Formula & Space group & System & Method & Calculated band gap [eV] \\
\hline
Cs$_{2}$GeCl$_{5}$Br & I4mm & uniaxial strain ε = +3% along [001] & r2SCAN & 2.3 \\
In2Al2STe3 & P3m1 & +2% biaxial strain in the (0001) plane & N12 & 0.4 \\